Computed values

1. ScPt3 [P63/mmc, hexagonal]: PBE net magnetic moment μ 0.00 μB/atom
2. Ba2LaInO5 [P-42m, tetragonal]: r2SCAN net magnetic moment μ 0.00 μB/atom
3. KBF4 [I-4, tetragonal]: r2SCAN net magnetic moment μ 0.00 μB/atom
4. K3O(OH) [R3c, rhombohedral]: r2SCAN net magnetic moment μ 0.00 μB/atom
5. TlCdI3 [Pnma, orthorhombic]: r2SCAN net magnetic moment μ 0.00 μB/atom
6. Rb2In2H3 [C2/m, monoclinic]: r2SCAN net magnetic moment μ 0.00 μB/atom
7. K2AgMoF6 [Fm-3m, cubic]: r²SCAN+U (remark: the magnetic order is undecided) net magnetic moment μ 0.30 μB/atom
8. InGaS3 [Cmc21, orthorhombic]: r²SCAN+rVV10 net magnetic moment μ 0.00 μB/atom